First-principles data

LDA gives Co2LiSn [Fm-3m] (cell parameters taken from Co2FeSn) a calculated electronic band gap of 0.00 eV.

HSE gives Ca2AlNO2 [Cmc2_1] a CBM effective mass of 0.37 mₑ.

GGA-PBEsol predicts that ScGa2AlN4 [Pmm2] (+2% axial strain in the [100] direction) has a V/N of 11.9 Å3/atom.

SevenNet-l3i5 (machine-learned potential) gives Li2SrPbSb2 [P-3m1] (remark: without LO-TO splitting) a highest-frequency Γ mode without LO–TO splitting of 268 cm-1.

mBEEF gives WAg2Cu [P4/mmm] a calculated electronic band gap of 0.00 eV.

GGA-PBEsol gives Mg3TiRh4 [P4/mmm] a frequency of the lowest Γ-point optical mode (negative values denote imaginary frequencies) of 121.2 cm-1, a phonon-induced electrical resistivity parallel to the basal plane at 300 K of 6.619 micro-ohm cm, a c-axis electron-phonon resistivity at 300 K of 6.593 micro-ohm cm, a dimensionless electron–phonon coupling λel-ph of 0.153 and a mean free path of electrons at 300 K of 19.95 nm.

GGA-PBEsol predicts that Li3Ga [Fm-3m] (cell parameters taken from Li3Au) (remark: doubtful: two programs disagree under PBEsol) has a ρ(300 K) of 13.2 micro-ohm cm.

LDA gives Sn2HfF8 [C2/m] a CBM effective mass of 1.05 mₑ.

OFR2 predicts that CuHf3N4 [Pm-3m] has a formation enthalpy of -1.52 eV atom⁻¹.

r²SCAN predicts that NaAg2AlF6 [Fm-3m] has a CBM effective mass of 0.49 mₑ.

r²SCAN gives Cu2CdSiS3Se [Cm] a formation enthalpy of -0.61 eV atom⁻¹.

HSE gives CdTi [P-6m2] a D(E) averaged from about 0.2 eV below to about 0.2 eV above EF of 0.466 states/eV per atom.

HSE predicts that Ir3Ga2Al [P4/mmm] has a calculated electronic band gap of 0.00 eV.

r²SCAN gives MgCu2SnSeTe3 [Cm] a ρ_calc of 5.348 g/cc, an average nearest-neighbor distance of 2.535 Å, a unit cell dimension a of 8.658 Å, a b-axis lattice constant of 8.665 Å, a c-axis length of 7.427 Å and a conventional unit-cell parameter β of 125.3 degrees.

GGA-PBEsol predicts that MnReGa2Si2 [Imma] has an isotropic shear modulus μ (Hill approximation) of 139.1 GPa, a Hill-averaged Young's modulus of 337.6 GPa, a maximum phonon frequency at Γ (simulation cell) of 445.5 cm-1, a mixing energy relative to ReGaSi and MnGaSi in the P4/nmm structure of 25.49 meV/atom, a VRH Poisson's ratio of 0.213 and a polycrystalline longitudinal sound velocity of 6.382 km s⁻¹.

r2SCAN+D3(BJ) gives Cu2HgZrSe2Te2 [Fmm2] ((100)-plane biaxial strain: +1%) an energy relative to the unstrained structure of 1.358 meV/atom and a mean in-plane stress (negative in compression) of 0.815 GPa.